Calculated properties

## InVAs$_2$I$_2$ (Cm)
DFT-LDA results
largest local magnetic moment (spin contribution): 0.626 μB